Simulation summary

We ran rev-vdW-DF2 on SiHCl3* → SiCl3* + H* on Co/Si-terminated CoSi(100) with 1.9 EtCp/nm² preadsorbed (surface cell area 1.56 nm²) and found that its Si-H distance in the transition state (breaking bond) is 1.65 Å, its magnitude of the transition state's imaginary frequency (rigid slab) is 443 cm-1, its net Bader charge on the adsorbate in the transition state is -0.34 e and its zero-point correction to the forward barrier is -0.11 eV. We ran LAK on r²SCAN geometries on an In atom (with a share of the trapped electrons; neighbours O at 2.08, 2.16 and 2.55 Å; nearest metal Zn at 2.50 Å; 3.32 Å from the defect) at an O vacancy holding one H (charge -1; as H on metal; the missing O was bonded to 3 In and 1 Zn; nearest metals Zn at 1.7 Å, In at 1.9 Å, In at 2.7 Å, Zn at 3.1 Å and In at 3.2 Å) in amorphous indium gallium zinc oxide with an atomic ratio of In:Ga:Zn = 5:1:6 (remark: such values missed their lab check, which had only other elements; a learned potential made the glass; metals trap two of the electrons, and in HSE06 such forms are almost never as stable as charge +1) and found that its quadrupole coupling C_Q of ¹¹⁵In is -571 MHz and its field-gradient asymmetry η is 0.58.